Nb | LDA+SOC | density of states within about 0.4 eV of the Fermi energy 1.470 states/eV per atom
Hf3Sb (space group #82) | TM (remark: doubtful: it includes the strain energy of another functional's geometry) | formation energy per atom -0.5 eV per atom